First-principles data

amorphous In-Ga-Zn oxide (In:Ga:Zn = 1:4:1), 18 O atoms (those within 4 Å of the defect) at an O vacancy with one H 2.5 Å away (charge +1; as H on metal; the missing O was bonded to 3 Ga; the metals nearest to the vacant site are Ga at 1.8 Å, Ga at 2.2 Å, Ga at 2.3 Å, Zn at 2.8 Å and Ga at 3.1 Å)
functional: r2SCAN
remark: not checked against measurements; a learned potential made the glass; without the cell's charged background, about 0.2 eV higher per unit of positive charge
average initial-state O 1s core-level binding energy shift relative to the same atoms in the defect-free structure: -0.02 eV

amorphous Ga-Zn mixed oxide with a molar Ga-to-Zn ratio of 2:1, 12 O atoms (those within 4 Å of the defect) at an O vacancy (charge 0; the missing O was bonded to 3 Ga; nearest metals Ga at 1.4 Å, Ga at 1.6 Å, Ga at 2.0 Å, Zn at 3.4 Å and Ga at 3.5 Å)
functional: r2SCAN
remark: not checked against measurements; a learned potential made the glass
average initial-state O 1s core-level binding energy shift relative to the same atoms in the defect-free structure: -0.03 eV

amorphous In-Ga-Zn oxide (In:Ga:Zn = 2:3:1), 13 O atoms (those within 4 Å of the defect) at an O vacancy holding one H (charge +1; as H on metal; the missing O was bonded to 1 In and 2 Ga; nearest metals Ga at 1.8 Å, In at 1.9 Å, Ga at 2.8 Å, Ga at 3.3 Å and Ga at 3.4 Å)
functional: r2SCAN
remark: not checked against measurements; a learned potential made the glass; without the cell's charged background, about 0.2 eV higher per unit of positive charge
average initial-state O 1s core-level binding energy shift relative to the same atoms in the defect-free structure: 0.07 eV

amorphous In-Ga mixed oxide with a molar In-to-Ga ratio of 3:1, 13 O atoms (those within 4 Å of the defect) at an O vacancy holding one H (charge +1; as H on metal; the missing O was bonded to 3 In and 1 Ga; nearest metals In at 2.0 Å, In at 2.1 Å, Ga at 2.1 Å, In at 2.7 Å and Ga at 3.7 Å)
functional: r2SCAN
remark: not checked against measurements; a learned potential made the glass; without the cell's charged background, about 0.2 eV higher per unit of positive charge
average initial-state O 1s core-level binding energy shift relative to the same atoms in the defect-free structure: 0.15 eV

amorphous Ga-Zn mixed oxide with a molar Ga-to-Zn ratio of 1:1, 11 non-hydroxyl O atoms (those within 4 Å of the defect) at interstitial H (charge -1; as a hydroxyl; nearest metals Zn at 2.3 Å, Zn at 2.5 Å, Zn at 2.6 Å, Zn at 2.6 Å and Ga at 2.8 Å)
functional: r2SCAN
remark: not checked against measurements; a learned potential made the glass; metals trap two of the electrons; without the cell's charged background, about 0.2 eV higher per unit of positive charge
average initial-state O 1s core-level binding energy shift relative to the same atoms in the defect-free structure: -0.01 eV

a-InGaZnO (In:Ga:Zn = 1:1:4), 11 O atoms (those within 4 Å of the defect) at an O vacancy holding one H (charge +1; as H on metal; the missing O was bonded to 1 In and 3 Zn; nearest metals Zn at 1.8 Å, Zn at 1.8 Å, Zn at 2.0 Å, In at 2.4 Å and Ga at 3.6 Å)
functional: r2SCAN
remark: not checked against measurements; a learned potential made the glass; without the cell's charged background, about 0.2 eV higher per unit of positive charge
average initial-state O 1s core-level binding energy shift relative to the same atoms in the defect-free structure: 0.14 eV

a-InGaZnO (In:Ga:Zn = 2:1:2), 91 O atoms, non-defective cell, melt-quench realization 5
functional: r2SCAN
remark: not checked against measurements; a learned potential made the glass
mean initial-state 1s binding energy of the 3 O atoms bound to 2 Ga and 1 Zn minus that of all O atoms: 0.23 eV
mean initial-state 1s binding energy of the 3 O atoms bound to 1 Ga and 2 Zn minus that of all O atoms: 0.00 eV
mean initial-state 1s binding energy of the 3 O atoms bound to 1 Ga and 3 Zn minus that of all O atoms: 0.07 eV
mean initial-state 1s binding energy of the 7 O atoms bound to 2 In and 1 Ga minus that of all O atoms: -0.12 eV
mean initial-state O 1s BE shift from the all-site mean for the 7 sites with 2 In, 1 Ga and 1 Zn nearest neighbours: -0.08 eV
mean initial-state 1s binding energy of the 6 O atoms bound to 2 In and 1 Zn minus that of all O atoms: -0.42 eV

a-InGaZnO (In:Ga:Zn = 1:1:2), 23 O atoms (those within 4 Å of the defect) at an O vacancy with one H 4.3 Å away (charge -1; as H on metal; the missing O was bonded to 2 In and 2 Zn; the metals nearest to the vacant site are In at 1.7 Å, Zn at 1.9 Å, Zn at 2.0 Å, Zn at 2.6 Å and Zn at 3.3 Å)
functional: r2SCAN
remark: not checked against measurements; a learned potential made the glass; it may ionize in a larger cell; metals trap two of the electrons, and in HSE06 such forms are almost never as stable as charge +1; includes a lasting rearrangement of the glass; without the cell's charged background, about 0.2 eV higher per unit of positive charge
average initial-state O 1s core-level binding energy shift relative to the same atoms in the defect-free structure: -0.02 eV